Fe2NiSiO6 in P-1
functional: r²SCAN+U
volume: 10.5 Å³ per atom

WCr3O6 in R-3
functional: r²SCAN+U
volume: 11.1 Å³ per atom

Ag2TeO2 in P321
functional: r²SCAN+rVV10
density: 6.28 g/cm³
energy above competing phases: 222 meV/atom
cohesive energy: 3.36 eV/atom

InCdIr in Pmmm
functional: r²SCAN+rVV10
net moment: 0.00 μB per atom